PBE gives monoclinic BaSrTi$_{2}$O$_{6}$ (BST 50/50) [Pm, #6] (+3% uniaxial strain along [100]) an electron band mass of 0.70 m_0.

PBE predicts that tetragonal Y$_{4}$Ga$_{3}$AlN$_{8}$ [P$\bar{4}$, #81] has an electron band mass of 0.30 m_0.